DFT (r2SCAN) run on ZB InP, S_P–C_P center, charge state 0 finished: average partial charge from Bader analysis of 2 phosphorus atoms 5.4 Å away from the defect center = -0.83 e, Q_P (Bader, single atom at r = 6.2 Å from the defect centre) = -0.83 e, Q_P (Bader, single atom at r = 6.3 Å from the defect centre) = -0.82 e
HISS run on ZB GaAs, Cu_Ga, total spin moment of 2 μB in the 0 charge state and 1 μB in the -1 charge state (remark: such values missed their lab check) finished: vertical emission energy for radiative capture of an electron by the defect in charge state 0 = 1.38 eV, vertical absorption energy for exciting an electron from the defect at charge -1 to the conduction band = 1.57 eV, vertical emission energy for radiative hole capture at charge state -1 = 0.14 eV, vertical absorption energy for exciting a valence band electron to the defect at charge 0 = 0.34 eV